Computed values

HSE06 run on Sc2Ni6Si (P-3m1), (0001) surface, 10.6 Å film finished: E_vac − EF = 4.35 eV
r²SCAN run on ScMnSi (P4/nmm), (100) surface, 9.4 Å film (remark: doubtful) finished: E_vac − EF = 3.79 eV
r²SCAN run on SrMgAu2Ge2 (P-3m1), (11-20) surface, 4.4 Å film finished: E_vac − EF = 4.03 eV
r2SCAN+SOC run on Pt2Pd4In (C2/m), (100) surface plane, 8.6 Å thin film finished: E_vac − EF = 4.82 eV
r²SCAN run on CoNiTe4 (C2/m), (010) surface plane, 3.8 Å thin film finished: E_vac − EF = 4.45 eV
HSE06 run on TiHg (P4/mmm), (101) surface, 14.4 Å film finished: E_vac − EF = 4.45 eV
PBEsol run on Ca2Au2Al (C2/c), (100) surface, 4.9 Å film finished: E_vac − EF = 2.91 eV
HSEsol run on AuAg4Sn, (010) film, thickness t ≈ 9 Å (ordered-cell indices) finished: E_vac − EF = 4.36 eV
LDA run on ScZr2N3, (10-10) film, roughly 11 Å in thickness, a {211} face of the cubic parent, outermost nitrogen substituted with phosphorus finished: E_vac − EF = 4.44 eV
r²SCAN run on Y3Au4Ga2 (C2/m), (010) surface plane, 4.5 Å thin film finished: E_vac − EF = 3.99 eV
vdW-DF3-opt2 run on Sc2HfIr2 (P-3m1), (11-20) surface, 6.7 Å film finished: E_vac − EF = 4.06 eV
PBEsol+SOC run on La6In2Sb, (10-10) film, about 8 Å thick (on the ordered crystal's own axes), with Zn for the outermost In finished: E_vac − EF = 2.92 eV
rMS-RPBEl run on Sc6IrSb2 (P-62m), (10-10) surface plane, 6.6 Å thin film finished: E_vac − EF = 3.03 eV
HSE06 run on InAu2Sb (R-3m), (11-20) surface plane, 6.3 Å thin film (remark: doubtful: the cell's symmetry or starting geometry may have kept it from a lower structure) finished: E_vac − EF = 4.77 eV
PBEsol run on Ti2Ta (P6/mmm), (10-11) surface plane, 4.5 Å thin film (remark: doubtful: a label or description may not fit the structure that was computed) finished: E_vac − EF = 4.44 eV
PBEsol run on Hf3Rh2PdGaAl2 (Amm2), (010) surface plane, 12.4 Å thin film finished: E_vac − EF = 4.26 eV
r2SCAN+D3(BJ) run on Hf2Zr3Se4Te6 (Cm), sheet, 1-layer slab finished: E_vac − EF = 4.94 eV
MS-PBEl run on Au3In2Sn, (010) film, film thickness ~8 Å, plane indexed on the ordered lattice, Bi replacing the outermost In atoms finished: E_vac − EF = 4.02 eV
BEEF-vdW run on TiAuZn2 (F-43m), (110) surface plane, 4.4 Å thin film finished: E_vac − EF = 4.52 eV
v2-sregTM run on K2NiF4-type SRO214, (001) surface plane, 19.0 Å thin film finished: E_vac − EF = 2.62 eV
r²SCAN run on Mn2Pt6Ni (Fmmm), (001) surface plane, 11.6 Å thin film (remark: not the ground state; doubtful) finished: E_vac − EF = 5.05 eV
optB88-vdW run on BaSr8Ca4 (I4/m), (100) surface plane, 7.4 Å thin film finished: E_vac − EF = 2.59 eV
r²SCAN run on HfTiAuCu (P4mm), (110) surface plane, 11.6 Å thin film finished: E_vac − EF = 4.41 eV
HSE06 run on HfRuPdGa (I-4m2), (100) surface, 6.3 Å film finished: E_vac − EF = 4.13 eV
HSE06 run on IrB3 (P63/mmc), (11-20) surface, 4.4 Å film (remark: doubtful) finished: E_vac − EF = 5.26 eV
r²SCAN run on Sc3Ru2PdIn3 (P-62m), (10-10) surface plane, 6.6 Å thin film finished: E_vac − EF = 3.67 eV
HSEsol+SOC run on NbWS3Se, Sb incorporated on the Se sublattice in a sheet, 1 out of 6 (remark: doubtful) finished: E_vac − EF = 6.06 eV
PBEsol run on KMnSb (P4/nmm), (100) surface plane, 4.5 Å thin film (remark: not the ground state) finished: E_vac − EF = 2.34 eV
BEEF-vdW run on Ti2ZnAl3 (P63/mmc), (10-10) surface plane, 8.9 Å thin film finished: E_vac − EF = 4.33 eV
r²SCAN run on NiBiSe, (001) film, approximately 9 Å thick, with As on the outermost Bi sites finished: E_vac − EF = 4.80 eV
r²SCAN run on CaRu2C2 (I4/mmm), (100) surface plane, 7.5 Å thin film finished: E_vac − EF = 4.44 eV
r2SCAN+SOC run on HfRh3Ge2 (P63/mmc), (10-10) surface, 3.7 Å film finished: E_vac − EF = 4.59 eV